Simulation summary

Measurements on Ni1 Si1 (Pnma) find a formation enthalpy of -20.6 kcal/mol (298 K). According to PBE, Ni1 Si1 (Fm-3m, No. 225) (remark: doubtful: it includes the strain energy of another functional's geometry) has an E_form of 0.04 eV atom⁻¹.
At the revTPSS level, Lu1 Os2 Si2 (I4/mmm, No. 139) shows a calculated band gap of 0.00 eV.
At the PBE level, Cr1 Se4 Ta1 (Cmmm, No. 65) shows a unit-cell parameter a of 8.542 angstrom, a lattice parameter b of 8.769 angstrom, a c-axis lattice parameter of 3.621 angstrom, a crystallographic density Dx of 6.720 g/cm³ and a mean NN distance of 2.511 angstrom.
At the HSE06@PBE level, H3TeCCl3 (P21/c) (+1% uniaxial strain along [010]) shows a calculated band gap of 3.97 eV.